Calculated properties

| Compound | Space group | System | Method | Remark | Result |
|---|---|---|---|---|---|
| PbBr2 (lead bromide) | P3m1 | neutral Br-on-Pb antisite (Br_Pb) (site 2 of 3), supercell size: 36 atoms, chemical potential limit: Br-rich | DFT (LDA) | doubtful: it includes the strain energy of another functional's geometry | formation energy -0.3 eV |
| Ag6InSn intermetallic | P4/mmm | As on the Sn site (As_Sn), 1-in-4 replacement | DFT-PBEsol | doubtful: it includes the strain energy of another functional's geometry | ΔE_sub 0.3 eV |